First-principles data

wurtzite Al₀.₆₇Sc₀.₃₃N(0001) film sandwiched between two Mo(110) electrodes under short-circuit boundary conditions, 8 cation planes thick, ordered alloy with zigzag chains of the rarer cation, bcc Mo strained to fit the film, single domain, with Si in place of all the outermost cations at its top interface; r2SCAN+rVV10 (remark: not checked against measurements; an interface reacted; such voltages were far off in lab checks, mostly with the wrong sign); built-in voltage (top electron barrier minus bottom, at zero displacement field): 0.23 V
Br-covered Ru(101̄0) at a coverage of 2.2 Br atoms/nm², starting from the clean surface, reaction Br(g) → Br(surface), cell area 0.92 nm²; RPBE//r2SCAN+rVV10 (remark: r2SCAN+rVV10 missed its lab check; its electronic state is in doubt; r2SCAN+rVV10's magnetism here may be an artefact); mean reaction energy (from zero up to this coverage): -3.17 eV
Al₂Cu (space group I4/mcm, #140), randomly distributed F interstitials, 6.2 defects per 100 lattice sites; LDA on PBEsol geometries; density of states at the Fermi level: 0.32 states/(eV atom)
(100)-oriented Si slab with a 2×1 reconstruction and every dimer atom singly terminated by F, one impact of a neutral 25 eV Xe atom, perpendicular incidence, path 1.31 Å from one Si lying 2.5 Å below the top and 0.63 Å from a second Si lying 3.9 Å below the top, slab temperature 0 K, depths referenced to the highest host atom, positive downward; r2SCAN molecular dynamics (remark: one trajectory, not a mean); gain in potential energy (at 675.1 fs): 13.96 eV
neutral Si–O bond hydrolysis in Si(OSiH₃)(OH)₂–OSiH₃ (SiO₂ cluster model) in water, cluster-continuum, 1 added explicit waters, pure H2O, addition–elimination via an adduct; DLPNO-CCSD(T)/CBS//B3LYP-D4 plus ωB97M-V/SMD solvation (remark: this method missed its lab check); Gibbs energy barrier at 25 °C (largest rise from the reactants or any minimum reached first): 123.1 kJ/mol; log10 of the Eyring rate per bond in s⁻¹ (25 °C, in pure water): -8.8
an extra Ag atom in hydrogenated amorphous silicon nitride (SiN:H) with 20% H, charge +1, mean over cells; r2SCAN+rVV10 on r2SCAN geometries (remark: not checked against measurements; the glass is a bond-switching model; the guest binds to a flaw of the glass in some cells); barrier to migrate 10 Å from its lowest site: 1.14 eV
Ir(CH₂CHCH₂)₃* → Ir(CH₂CHCH₂)₂(CH₂CCH₂)* + H* on Ir(111) already carrying 5.0 × 10¹⁴ O adatoms/cm², A = 1.61 nm²; harmonic transition-state theory on optB88-vdW//rev-vdW-DF2 (remark: the same calculation in rev-vdW-DF2 missed its lab check on clean surfaces' barriers; any barrier to entering the layer is left out; may be too fast, as any rise to the separated fragments isn't counted); log10 of the reaction probability per collision from the gas (300 °C, if the layer doesn't block it): 0.0
alpha-cristobalite SiO₂ (101) surface carrying 4.9 × 10¹⁴ single silanols/cm², band of the O-H stretch of weakly hydrogen-bonded OH bonded to Si (the lower in wavenumber of 2 such; 4 modes per cell) at the reacting site after the step O-SiMe3* + BCl3 → O-BCl2* + SiMe3Cl (earlier: SiMe3(NMe2) binds at O-H and loses NMe2 as HNMe2), simulation cell of 1.6 nm²; r2SCAN+rVV10 (remark: not checked against measurements; the product may have lower forms); infrared intensity (per cell, field normal to the surface): 140 km/mol